Computed values

We ran GGA-PBE on ordered Ga0.2Al0.8Sb [No. 160] (ε_biax = +0.75% in the (0001) plane) and found that its relative change in the (0001) interplanar spacing is -0.369 %.
When Co6MgGe6 [No. 191] (ε_biax = +1.5% in the (0001) plane) is calculated with GGA-PBEsol, the relative change in the (0001) interplanar spacing is -0.645 %.
When Li2SbOF5 [No. 144] (ε_biax = -0.8% in the (0001) plane) is calculated with GGA-PBE, the relative change in the (0001) interplanar spacing is 0.362 %.
When LaRe3Si2 [P6/mmm] (+3% biaxial strain in the (0001) plane) is calculated with GGA-PBEsol, the relative change in the (0001) interplanar spacing is -2.581 %.
When PbHfO3 [R3m] (+2% biaxial strain in the (0001) plane) is calculated with GGA-PBE, the relative change in the (0001) interplanar spacing is -1.559 %.
We ran rev-vdW-DF2 on SnCa3I8 [No. 156] (ε_biax = +0.5% in the (0001) plane) and found that its relative change in the (0001) interplanar spacing is -0.422 %.
When CaSnPbCl6 [P312] (-1.2% biaxial strain in the (0001) plane) is calculated with GGA-PBEsol, the relative change in the (0001) interplanar spacing is 1.974 %.
We ran GGA-PBEsol on Nb4ZrC2N3 [No. 160] (ε_biax = +0.8% in the (0001) plane) and found that its relative change in the (0001) interplanar spacing is -0.760 %.
When wurtzite GaAs [P63mc] (-2.4% biaxial strain in the (0001) plane) is calculated with GGA-PBE, the relative change in the (0001) interplanar spacing is 0.867 %.
We ran PBE+D3(BJ) on VW3S7Se [No. 156] (ε_biax = -1% in the (0001) plane) and found that its relative change in the (0001) interplanar spacing is 0.343 %.
When Al3Hf3C5 [No. 194] (ε_biax = +0.5% in the (0001) plane) is calculated with GGA-PBE, the relative change in the (0001) interplanar spacing is -0.250 %.
When AlBN2 [R3m] (+1% biaxial strain in the (0001) plane) is calculated with GGA-PBEsol, the relative change in the (0001) interplanar spacing is -0.298 %.